Calculated properties

Crystal, Space group, Functional, Result, experiment
KInGeTe4, I222, r2SCAN+rVV10, density 4.76 g/cm³; energy above competing phases 16 meV/atom; cohesive energy 3.03 eV/atom, -
LaPdH3, Pm-3m, r²SCAN, density 7.25 g/cm³; energy above competing phases 65 meV/atom; states at Fermi level 0.27 per eV per atom, -
Cs2(HF2)Br, C2/m, r2SCAN+rVV10, density 4.44 g/cm³; energy above competing phases 12 meV/atom; cohesive energy 3.50 eV/atom, -
TiSiS4, C2/m, r2SCAN+rVV10, density 2.69 g/cm³; energy above competing phases 62 meV/atom; cohesive energy 4.75 eV/atom, -
tetragonal YLF, -, r2SCAN+rVV10, density 4.05 g/cm³; energy above competing phases 1 meV/atom; cohesive energy 5.68 eV/atom, density 3.98 g/cm³ (scheelite)
NaPb2SbS4, Fmm2, r²SCAN, density 5.53 g/cm³; energy above competing phases 11 meV/atom; cohesive energy 3.36 eV/atom, -
magnesium indium sulfide, Imma, r2SCAN+rVV10, density 4.12 g/cm³; cohesive energy 3.83 eV/atom, "MgIn2S4 (spinel, Fd-3m): density 4.132 g/cm³ (X-ray density)"
silicon dichloride, Pnma, r2SCAN+rVV10, density 2.02 g/cm³; energy above competing phases 75 meV/atom; cohesive energy 3.66 eV/atom, -
Bi3O2SBr3, P4mm, r2SCAN+rVV10, density 7.09 g/cm³; energy above competing phases 65 meV/atom; cohesive energy 3.33 eV/atom, -
Rb2BiCl3F2, Pm, r2SCAN+rVV10, density 4.28 g/cm³; cohesive energy 3.46 eV/atom, -
Tl3V5O14, P31m, r²SCAN, density 5.20 g/cm³; cohesive energy 5.36 eV/atom, -
CaPb2AuO6, Cmmm, PBEsol, density 8.47 g/cm³; states at Fermi level 0.16 per eV per atom, -
YCCl, C2/m, r2SCAN+rVV10, density 3.84 g/cm³; energy above competing phases 17 meV/atom; cohesive energy 6.00 eV/atom; states at Fermi level 0.24 per eV per atom, -
NaHTe, P2_1/m, r²SCAN, density 3.48 g/cm³; energy above competing phases 89 meV/atom; cohesive energy 2.38 eV/atom, -
NdAgTe2, P21212, r²SCAN, density 6.61 g/cm³; energy above competing phases 29 meV/atom, -
YHfSb, P4/nmm, r2SCAN+rVV10, density 8.70 g/cm³; cohesive energy 5.48 eV/atom; states at Fermi level 0.781 per eV per atom, -